First-principles data

compound; symmetry; case; expt.; functional; remark; result
orthorhombic FeNiB2; Pmc21, no. 26; -; -; r2SCAN; doubtful; DOS within ~0.2 eV of EF 0.208 states/eV per atom
rhombohedral ordered Hf0.5Zr0.5NI; R3m, no. 160; 2D form, 1 ML; -; LDA; doubtful; ionization potential 5.00 eV
HfPtSSe3; Pm; -; -; HSE06; -; theoretical bandgap energy 0.42 eV
1T-HfSe2; -; 2D form, 3 layers thick; -; CHGNet 0.3.0+D3(BJ) (machine-learned potential); -; cleaving energy 0.46 J m⁻²
orthorhombic AgCu5Sn2; Pmm2, no. 25; Ga at the Sn position (site 1 of 2), 25% Ga-doped; -; PBE; -; DOS within ~0.4 eV of EF 0.271 states/eV per atom
orthorhombic NiB; Cmcm, no. 63; (001) surface, 10.4 Å thick layer; -; PBEsol; -; DOS within ~0.2 eV of EF 0.284 states/eV per atom
hexagonal SiC; P-6m2, no. 187; 2D form, 4 layers thick; bulk SiC (3C, F-43m): smallest direct gap = 6.0 eV (298 K); PBE0@PBE; -; theoretical direct gap Eg,dir 3.214 eV
hexagonal La2O3; P-3m1; (0001) surface, 6.0 Å film; -; LDA; doubtful: it includes the strain energy of another functional's geometry; γ_surf 0.94 J m⁻²
monoclinic ordered In0.5Al0.5ScO3; Cm, no. 8; -; -; PBE; -; effective mass of electrons 0.42 m0
MgHgTe2; R3m; (11-20) surface, 4.6 Å film; -; LDA; -; theoretical bandgap energy 2.05 eV
monoclinic NbWTe4; Cm, no. 8; -; -; LDA; -; DOS within ~0.2 eV of EF 0.530 states/eV per atom
tetragonal Na2BaNBr; P4/mmm, no. 123; -; -; TPSS; -; DOS within ~0.4 eV of EF 0.231 states/eV per atom